Within r²SCAN+D3(BJ), MgSiPAs (space group I212121) is found to have a hole effective mass (harmonic mean over directions) of 0.319 m_e.
Within r²SCAN+D3(BJ)-ATM, Au₂Al₂SSe₃ (space group C2, no. 5) is found to have a hole effective mass (harmonic mean over directions) of 1.068 m_e.
Within DFT-LDA, In₂Ga₂S₃Se (space group P3m1, no. 156) is found to have a hole effective mass (harmonic mean over directions) of 0.530 m_e, an isotropic shear modulus μ (Hill approximation) of 18.54 GPa, a VRH Young's modulus of 47.10 GPa, a C11 of 94.26 GPa and a C12 of 28.65 GPa.
K₂H₂Se (space group C2/c, no. 15) was studied in SCAN+rVV10 (remark: doubtful), where its hole effective mass (harmonic mean over directions) equals 3.276 m_e.
Ag₂HgGeS₄ (space group I4̄2m, no. 121) was studied in r2SCAN meta-GGA, where its hole effective mass (harmonic mean over directions) equals 0.274 m_e.
BaSrF₄ (space group P4/mmm, no. 123) was studied in r2SCAN meta-GGA (remark: doubtful), where its hole effective mass (harmonic mean over directions) equals 3.025 m_e.
Within WC, Ga5AlP4As2 (space group P3m1) is found to have a hole effective mass (harmonic mean over directions) of 0.187 m_e.
Within DFT (PBEsol), BaCdSe₂O₆ (space group R3̄, no. 148) is found to have a hole effective mass (harmonic mean over directions) of 2.672 m_e, an isotropic shear modulus μ (Hill approximation) of 21.55 GPa, a VRH Young's modulus of 57.58 GPa, a C11 of 112.0 GPa and a C12 of 57.27 GPa.
Sr2BiCl (space group R-3m) was studied in DFT (PBEsol), where its hole effective mass (harmonic mean over directions) equals 0.269 m_e, its isotropic shear modulus μ (Hill approximation) equals 12.07 GPa, its VRH Young's modulus equals 30.86 GPa, its C11 equals 46.22 GPa and its C12 equals 20.95 GPa.
CaTiV₂O₈ (space group I4̄m2, no. 119) was studied in DFT (PBEsol), where its hole effective mass (harmonic mean over directions) equals 5.723 m_e, its isotropic shear modulus μ (Hill approximation) equals 40.97 GPa, its VRH Young's modulus equals 112.4 GPa, its C11 equals 241.9 GPa and its C12 equals 70.62 GPa.
Cd₃HgSe₂Te₂ (space group P3m1, no. 156) was studied in r2SCAN meta-GGA (remark: doubtful: the gap is so narrow that the bands may be inverted), where its hole effective mass (harmonic mean over directions) equals 0.122 m_e.
Sr₆Te₄SSe (space group C2/m, no. 12) was studied in DFT (PBEsol), where its hole effective mass (harmonic mean over directions) equals 0.363 m_e, its isotropic shear modulus μ (Hill approximation) equals 24.41 GPa, its VRH Young's modulus equals 60.61 GPa, its maximum zone-centre vibrational frequency of the computational cell equals 179.0 cm^-1, its mixing energy relative to Sr₆S₅Se and Sr₆Te₅Se in the C2/m structure equals 22.36 meV/atom and its Poisson's ratio (Hill) equals 0.241.
PbZn₃S₄ (space group I4̄2m, no. 121) was studied in DFT (PBEsol), where its hole effective mass (harmonic mean over directions) equals 0.973 m_e, its isotropic shear modulus μ (Hill approximation) equals 6.59 GPa, its VRH Young's modulus equals 19.11 GPa, its C11 equals 84.32 GPa, its C12 equals 56.38 GPa and its C13 equals 56.27 GPa.
Within r2SCAN meta-GGA, chalcopyrite lithium gallium selenide is found to have a hole effective mass (harmonic mean over directions) of 0.489 m_e.
K4CdAs2 (space group R-3m) was studied in optB88-vdW (remark: doubtful), where its hole effective mass (harmonic mean over directions) equals 1.922 m_e.
Within vdW-DF-cx, LiTiPdAl (space group F4̄3m, no. 216) is found to have a hole effective mass (harmonic mean over directions) of 1.150 m_e, an isotropic shear modulus μ (Hill approximation) of 75.05 GPa, a VRH Young's modulus of 186.7 GPa, a C11 of 176.9 GPa and a C12 of 93.60 GPa.
Within r2SCAN meta-GGA, Ra₂AsI (space group R3̄m, no. 166) (remark: doubtful) is found to have a hole effective mass (harmonic mean over directions) of 1.426 m_e.
Within DFT (PBEsol), RbHgBiBr₃Cl₃ (space group P1, no. 1) (remark: doubtful: two programs disagree under PBEsol) is found to have a hole effective mass (harmonic mean over directions) of 3.329 m_e.
Within DFT (PBEsol), BiGaO₃ (space group Pmc2₁, no. 26) is found to have a hole effective mass (harmonic mean over directions) of 1.094 m_e, an isotropic shear modulus μ (Hill approximation) of 52.52 GPa, a VRH Young's modulus of 134.3 GPa, a Poisson's ratio (Hill) of 0.278, a longitudinal wave velocity of the polycrystalline aggregate of 4.491 km s⁻¹ and a transverse acoustic velocity vT in polycrystalline form of 2.489 km s⁻¹.
ZnSeSC₂O₆F₆ (space group R3, no. 146) was studied in MVS (remark: doubtful), where its hole effective mass (harmonic mean over directions) equals 2.688 m_e.
Cu₂HgSiSe₄ (space group I4̄2m, no. 121) was studied in r2SCAN meta-GGA (remark: doubtful: the gap is so narrow that the bands may be inverted), where its hole effective mass (harmonic mean over directions) equals 0.163 m_e.
Within DFT-LDA, NaLi₅O₆ (space group Cm, no. 8) is found to have a hole effective mass (harmonic mean over directions) of 2.877 m_e.
HfV₂O₄ (space group Imma, no. 74) was studied in optPBE-vdW, where its hole effective mass (harmonic mean over directions) equals 0.899 m_e and its maximum site-projected spin moment equals 2.114 μ_B.
Within GLLB-SC, Mg₂Cd₃SSe₄ (space group Imm2, no. 44) is found to have a hole effective mass (harmonic mean over directions) of 0.719 m_e.
La4Se3SAt4 (space group Cm) was studied in DFT-LDA, where its hole effective mass (harmonic mean over directions) equals 0.588 m_e.
Within DFT (PBEsol), BeCdHgSe₃ (space group Cm, no. 8) is found to have a hole effective mass (harmonic mean over directions) of 0.163 m_e, an isotropic shear modulus μ (Hill approximation) of 21.94 GPa, a VRH Young's modulus of 58.48 GPa, a Poisson's ratio (Hill) of 0.333 and a longitudinal wave velocity of the polycrystalline aggregate of 3.681 km s⁻¹.
Within vdW-DF-cx, Al₂AsSb (space group R3m, no. 160) is found to have a hole effective mass (harmonic mean over directions) of 0.203 m_e.
Within r2SCAN meta-GGA, In₂SnTe₃S₂ (space group P1, no. 1) is found to have a hole effective mass (harmonic mean over directions) of 1.848 m_e, an isotropic shear modulus μ (Hill approximation) of 8.62 GPa, a VRH Young's modulus of 21.51 GPa, a maximum zone-centre vibrational frequency of the computational cell of 340.9 cm^-1, a Poisson's ratio (Hill) of 0.248 and a longitudinal wave velocity of the polycrystalline aggregate of 2.413 km s⁻¹.
LaHTe2 (space group P21/m) was studied in PBEsol+D3(BJ) (remark: doubtful), where its hole effective mass (harmonic mean over directions) equals 0.688 m_e.
BaIn2Se2Te2 (space group Cccm) was studied in vdW-DF3-opt1, where its hole effective mass (harmonic mean over directions) equals 0.734 m_e.
AgCuGa₂TeS₃ (space group Cm, no. 8) was studied in r2SCAN meta-GGA (remark: doubtful), where its hole effective mass (harmonic mean over directions) equals 0.373 m_e.
CdHgZn₂Se₃Te (space group P1, no. 1) was studied in DFT-LDA (remark: doubtful: the gap is so narrow that the bands may be inverted), where its hole effective mass (harmonic mean over directions) equals 0.077 m_e.